{"compound": "Ag1 Br6 Mo1 Rb1", "space_group": "#15", "method": "r²SCAN+U+rVV10", "mean Rb Bader volume [Å³]": 29.4, "mean Ag Bader volume [Å³]": 18.0, "mean Mo Bader volume [Å³]": 15.2, "mean Br Bader volume [Å³]": 37.6}